Simulation summary

We ran MACE-MPA-0+D3(BJ) (machine-learned potential) on orthorhombic Pb2SbAsO4I2 (space group Amm2) (remark: doubtful: the cell and its end members may not have kept one structure) and found that its energy of mixing from PbSbO2I and PbAsO2I in the Cmcm structure is 8.815 meV/atom.